First-principles data

compound & symmetry & theory & result \\
\hline
tetragonal Ca2 Ga3 Mn1 Pt4 & P-4m2 & DFT-r2SCAN & size of the Mn NMR quadrupolar coupling C_Q 6.41 MHz; highest nuclear quadrupole resonance frequency of manganese 1.92 MHz \\
trigonal Fe8 Ir1 Nb3 & P3m1 & DFT-r2SCAN & number of electrons in occupied 4d states per Nb atom 4.3; mean energy of the filled niobium 4d states measured from the Fermi level -2.60 eV; number of electrons in occupied 3d states per Fe atom 6.7; mean energy of the filled iron 3d states measured from the Fermi level -2.69 eV; number of electrons in occupied 5d states per Ir atom 8.0; mean energy of the filled iridium 5d states measured from the Fermi level -3.20 eV \\
cubic As1 Cs2 F6 Na1 & Fm-3m & DFT-r2SCAN & number of electrons in occupied 5p states per Cs atom 5.9; mean energy of the filled cesium 5p states measured from the valence band edge -6.37 eV; number of electrons in occupied 4s states per As atom 1.8; mean energy of the filled arsenic 4s states measured from the valence band edge -7.31 eV; number of electrons in occupied 4p states per As atom 1.2; mean energy of the filled arsenic 4p states measured from the valence band edge -5.19 eV \\
cubic Ca1 La3 N4 & Pm-3m & DFT-r2SCAN & V_zz(Ca) 0.00 ×10²¹ V/m²; V_zz(La) -2.66 ×10²¹ V/m²; η of the EFG at La 0.00; size of the La NMR quadrupolar coupling C_Q 13.3 MHz; highest nuclear quadrupole resonance frequency of lanthanum 2.84 MHz \\
orthorhombic manganese disulphide & Pmn2_1 & r2SCAN+rVV10 & calculated lowest direct bandgap 0.57 eV \\
Ta2NbMo & P4/mmm & DFT-r2SCAN & formation energy from the elements -0.08 eV/atom \\
HfFeRhSn & F-43m & DFT-r2SCAN & d_NN(Fe–Sn) 2.76 Å; d_NN(Hf–Fe) 2.76 Å; d_NN(Hf–Rh) 2.76 Å \\
TlNi3O6 & C2/m & r2SCAN+U & conduction-band effective mass 1.60 m_e \\
monoclinic Al2 Ca3 Zn4 & C2/m & DFT-r2SCAN & d_NN(Zn–Al) 2.59 Å; d_NN(Ca–Zn) 3.02 Å \\
monoclinic Ba2 O6 Pt1 Pu1 & C2/m & r2SCAN+U & net magnetic moment μ 0.20 μ_B/atom \\
tetragonal SrFeCmO4 & I4mm & r2SCAN+U & conduction-band density-of-states effective mass 17 m_e; electron effective density of states (Nc) at 300 K 1.8e+21 per cm³; energy separation to the next conduction band of the same spin 0.00 eV; hole effective mass 0.96 m_e; hole DOS effective mass 3.1 m_e; valence band effective density of states N_v at 300 K 1.4e+20 per cm³ \\
Hf3Ru & Immm & DFT-r2SCAN & unscreened plasma frequency 3.89 eV; RMS Fermi velocity 3.64 ×10⁵ m/s; ρ_0λ product 13.4 ×10⁻¹⁶ Ω m²; smallest principal plasma frequency 3.53 eV; Drude plasma energy (maximum over directions) 4.37 eV; ρλ product along the best axis 10.3 ×10⁻¹⁶ Ω m² \\
monoclinic As1 Ge3 S2 Y6 & C2/m & DFT-r2SCAN & elastic stiffness C11 173 GPa; elastic stiffness C12 33.2 GPa; elastic stiffness C13 27.2 GPa; elastic stiffness C22 116 GPa; elastic stiffness C23 73.9 GPa; elastic stiffness C33 124 GPa \\
Pd8InGe2 & C2/m & DFT-r2SCAN & number of electrons in occupied 4s states per Ge atom 1.4; mean energy of the filled germanium 4s states measured from the Fermi level -9.60 eV; number of electrons in occupied 4p states per Ge atom 2.6; mean energy of the filled germanium 4p states measured from the Fermi level -4.33 eV \\
tetragonal Ba1 Ge2 Ir1 Sn1 & I4mm & DFT-r2SCAN & number of electrons in occupied 5p states per Sn atom 2.8; mean energy of the filled tin 5p states measured from the Fermi level -3.03 eV; number of electrons in occupied 4s states per Ge atom 1.6; mean energy of the filled germanium 4s states measured from the Fermi level -8.35 eV; number of electrons in occupied 4p states per Ge atom 2.8; mean energy of the filled germanium 4p states measured from the Fermi level -3.05 eV \\
triclinic C20H28Ag2N4O10S2 & P-1 & r2SCAN+rVV10 & number of electrons in occupied 2p states per N atom 2.7; mean energy of the filled nitrogen 2p states measured from the valence band edge -6.46 eV; number of electrons in occupied 1s states per H atom 0.6; mean energy of the filled hydrogen 1s states measured from the valence band edge -6.55 eV; number of electrons in occupied 3p states per S atom 3.9; mean energy of the filled sulfur 3p states measured from the valence band edge -3.60 eV \\